crystal	case	method	remark	mean energy of the minority-spin W d level in the conduction band (above the valence band edge) [eV]	bottom of the minority-spin W d level in the conduction band (above the valence band edge) [eV]	top of the minority-spin W d level in the conduction band (above the valence band edge) [eV]	filling of the minority-spin W d level in the conduction band [%]	share on W of the minority-spin W d level in the conduction band [%]
rutile GeO2 (P42/mnm) with W on 6.25% of the Ge sites (2.2×10²¹ cm⁻³)	periodic array of neutral dopants, at the undoped r2SCAN lattice, site symmetry mmm, no spin-orbit coupling	TASK on r2SCAN geometries	not checked against measurements; another form is close in energy, and other methods may prefer it	5.43	4.95	5.90	0.0	66